First-principles data

formula, space group, case, functional, remark, result
"hydroxylated monoclinic ZrO2(-111), with 4.5 bridging OH per nm²", -, "C atom (in C12H10Co2O6; bonded to O, C and 2 Co) of reacted dicobalt hexacarbonyl tert-butylacetylene (rearranged), coverage 0.75 per nm²", r2SCAN+rVV10, other products may be lower, bond length C-O 1.24 Å; bond length C-C 1.43 Å; shortest bond length C-Co 1.94 Å; longest bond length C-Co 2.20 Å; height above the adsorbate-free surface's top heavy atom 1.7 Å
β-Ga2O3, C2/m, "Be on Ga's site next to C on O's site, charge +1, at a 4-fold site of Ga, 4-fold site of Ga and a 3-fold site of O, C1 symmetry", RPBE at r2SCAN's lattice, -, bond length C-O (at the defect) 1.279 Å; mean distance from Be to 2 O neighbours (for the defect's Be) 1.532 Å
"hydroxylated wurtzite ZnO(0001), with 5.6 bridging OH per nm²", -, "C atom (bonded to O and Mo; one of 5 alike) of intact adsorbed Mo(CO)6, coverage 0.92 per nm²", r2SCAN+rVV10, the slab has an unscreened polarization field; a bond of the surface opens, bond length C-O 1.15 Å; bond length C-Mo 2.05 Å; height above the adsorbate-free surface's top heavy atom 3.4 Å